compound & case & theory & remark & result \\
\hline
Mo(CO)6 adsorbed on bare amorphous InGaZnO4 & coverage 0.86 per nm², intact & HSE06-D3//r2SCAN+rVV10 & not checked against measurements; one small patch, and a learned potential made the glass & adsorption energy (negative if bound) -1.10 eV \\
adsorbed AlCl3 on amorphous SiO2 at an OH coverage of 4.1 groups per nm² & undissociated, 0.69 molecules/nm² & r2SCAN+rVV10 & this method missed its lab check; one small patch, and a learned potential made the glass; counts from the monomer, though the vapour can be largely dimers; the surface is metastable, as it has a lower form & adsorption energy (negative if bound) -1.85 eV \\
HCHO* on Rh(111) & - & optB88-vdW//rev-vdW-DF2 & the same calculation in rev-vdW-DF2 missed its lab check & adsorption energy (negative if bound) -1.11 eV; formation energy (against CH4(g), H2O(g) and H2(g)) 1.15 eV \\
H2* on Pt(111) & - & r2SCAN+rVV10//rev-vdW-DF2 & the same calculation in rev-vdW-DF2 missed its lab check & adsorption energy (negative if bound) -0.08 eV \\
InCl3 on 2×1-reconstructed Si0.5Ge0.5(100) with both atoms of each dimer capped by one H & undissociated, 0.82 molecules/nm² & rev-vdW-DF2//r2SCAN+rVV10 & not checked against measurements; one random arrangement of the alloy; counts from the monomer, though the vapour can be largely dimers; at best metastable, as a reacted form is lower in r2SCAN+rVV10 & adsorption energy (negative if bound) -0.73 eV \\
AlMe3 adsorbed on Si(100)-(2×1), with one Br on each dimer atom & coverage 0.85 per nm², intact & HSE06-D3//r2SCAN+rVV10 & not checked against measurements; counts from the monomer, though the vapour can be largely dimers; at best metastable, as a reacted form is lower in r2SCAN+rVV10 & adsorption energy (negative if bound) -0.50 eV \\
CH3 adsorbed on Ir(111) precovered with 1.9 (MeCp) per nm² & 1.61 nm² cell & RPBE//rev-vdW-DF2 & the same calculation in rev-vdW-DF2 missed its lab check on clean surfaces & adsorption energy (negative if bound) -1.59 eV \\
hexafluoroacetylacetone (enol) adsorbed on bare NiAl(110) & undissociated, 1.08 molecules/nm² & r2SCAN+rVV10 & this method missed its lab check & adsorption energy (negative if bound) -1.62 eV \\
Si2H6 on fluorinated α-Al2O3(0001), bridging F density 15.3 × 10¹⁴ cm⁻² & undissociated, 0.73 molecules/nm² & rev-vdW-DF2//r2SCAN+rVV10 & not checked against measurements & adsorption energy (negative if bound) -0.21 eV \\
BH3/m-HfO2(-111) (clean surface) & undissociated, 0.76 molecules/nm² & RPBE-D3//r2SCAN+rVV10 & not checked against measurements; counts from the monomer, though the vapour can be largely dimers & adsorption energy (negative if bound) -2.01 eV \\
clean alpha-phase MoO3(010) substrate after CF3COOH adsorption & undissociated, 0.77 molecules/nm² & HSE06-D3//r2SCAN+rVV10 & not checked against measurements & adsorption energy (negative if bound) -0.40 eV \\
HF adsorbed on β-Si3N4(0001) carrying 6.0 Cl atoms and 6.0 NH groups per square nanometre & undissociated, 0.67 molecules/nm² & RPBE-D3//r2SCAN+rVV10 & not checked against measurements; at best metastable, as a reacted form is lower in r2SCAN+rVV10 & adsorption energy (negative if bound) -0.15 eV \\
Ru(EtCp)2 adsorbed on Al-terminated RuAl(100) precovered with 14.9 Al per nm² & 1.61 nm² cell & optB88-vdW//rev-vdW-DF2 & the same calculation in rev-vdW-DF2 missed its lab check on clean surfaces; the layer is metastable & adsorption energy (negative if bound) -1.12 eV; change in adsorption energy from the clean surface (positive if weaker) -0.24 eV \\
CH3 adsorbed on Mo(110) precovered with 12.5 C per nm² & 1.12 nm² cell & RPBE//rev-vdW-DF2 & the same calculation in rev-vdW-DF2 missed its lab check on clean surfaces; the surface itself rearranges; the layer rearranges into a lower form than its reference; an adsorbed state may be short-lived; may include a further rebuilding of the surface & adsorption energy (negative if bound) -2.32 eV; change in adsorption energy from the clean surface (positive if weaker) -0.27 eV \\
Zr(NMe2)4 adsorbed on fluorinated wurtzite ZnO(10-10), with 11.9 F per nm² & coverage 0.50 per nm², intact & ωB97M-V//r2SCAN+rVV10 & not checked against measurements; the surface is metastable, as it has a lower form; a bond of the surface opens & adsorption energy (negative if bound) -2.99 eV \\
CO on fluorinated cubic bixbyite Y2O3(111) with F_br at 3.1 nm⁻² & undissociated, 0.52 molecules/nm² & RPBE-D3//r2SCAN+rVV10 & not checked against measurements & adsorption energy (negative if bound) -0.35 eV \\
SiH3(NMe2) adsorbed on fluorinated rutile TiO2(110), with 5.2 terminal F and 5.2 bridging F per nm² & undissociated, 0.87 molecules/nm² & RPBE-D3//r2SCAN+rVV10 & not checked against measurements; the gap nearly closes, so it's sensitive to the cell and method; depends on the slab's thickness; the surface is metastable, as it has a lower form; at best metastable, as a reacted form is lower in r2SCAN+rVV10 & adsorption energy (negative if bound) -0.75 eV \\
SiCl4 on Ge(100)(2×1) with a single OH and a single H on each dimer, the OH groups aligned on one side of the row & undissociated, 0.78 molecules/nm² & RPA@PBEsol//r2SCAN+rVV10 & not checked against measurements; at best metastable, as a reacted form is lower in r2SCAN+rVV10 & adsorption energy (negative if bound) -0.29 eV \\
Co(CH2CHCH2)(CO)3* on Co(0001) & - & optB88-vdW//rev-vdW-DF2 & the same calculation in rev-vdW-DF2 missed its lab check & adsorption energy (negative if bound) -2.36 eV; formation energy (against Co(s), CH4(g), H2O(g) and H2(g)) 6.38 eV \\
atomic bromine on the bare W(110) surface & surface coverage 0.88 /nm² & vdW-DF2 & the same calculation in r2SCAN+rVV10 missed its lab check & adsorption energy (negative if bound) -3.29 eV; adsorption energy (against half a free Br2 molecule) -2.23 eV \\
Mo(CO)6/m-ZrO2(-111) (clean surface) & undissociated, 0.75 molecules/nm² & RPA@PBEsol//r2SCAN+rVV10 & not checked against measurements & adsorption energy (negative if bound) -0.92 eV \\
adsorption of HCl on Ta-terminated θ-TaN(0001) (bare) & undissociated, 1.12 molecules/nm² & r2SCAN+rVV10 & this method missed its lab check; the surface is metastable, as it has a lower form; at best metastable, as a reacted form is lower in r2SCAN+rVV10 & adsorption energy (negative if bound) -0.40 eV \\
MeOH adsorbed on diamond(100)-(2×1), with one H on each dimer atom & coverage 0.99 per nm², intact & ωB97M-V//r2SCAN+rVV10 & not checked against measurements & adsorption energy (negative if bound) -0.23 eV \\
adsorbed MoOCl2 on Si-terminated Mo5Si3(110) & - & RPBE//rev-vdW-DF2 & the same calculation in rev-vdW-DF2 missed its lab check & adsorption energy (negative if bound) -2.27 eV; formation energy (against Mo(s), HCl(g), H2O(g) and H2(g)) -1.69 eV \\